compound	symmetry	system	theory	remark	log10 of the helium solubility (atoms per host atom) at 100 °C	log10 of the helium solubility (atoms per host atom) at 400 °C	log10 of the helium solubility (atoms per host atom) at 800 °C
WSi2	I4/mmm	He interstitial, under 1 bar of He, if no compound forms	RPBE on rescaled r²SCAN geometries	not checked against measurements	-84.2	-49.7	-33.8